BN in F-43m, vacancy of B, charge -2, spin 1/2, about C3v symmetry, nucleus: B with 4 N at 1.52 to 1.59 Å, 1.52 Å from the atom with the most spin, mean of 3 alike by DD-PBE0 on HSE06 geometries → isotropic hyperfine parameter a for ¹¹B -18.7 MHz, axial part b of the boron-11 hyperfine tensor (where A∥ = a + 2b) 2.93 MHz, CQ(¹¹B) 0.53 MHz, net unpaired spin inside the atomic Voronoi polyhedron -0.006 electrons
Si, boron at a substitutional site neighboring aluminum at a substitutional site, charge -1, spin 1/2, about C3v symmetry, nucleus: B with 3 Si at 2.04 Å and 1 Al at 2.28 Å, part of the defect and with the most spin by DD-PBE0 on HSE06 geometries (remark: probably depends on the cell's size) → isotropic hyperfine parameter a for ¹¹B 11.7 MHz, axial part b of the boron-11 hyperfine tensor (where A∥ = a + 2b) 11.5 MHz, CQ(¹¹B) 0.64 MHz, net unpaired spin inside the atomic Voronoi polyhedron 0.185 electrons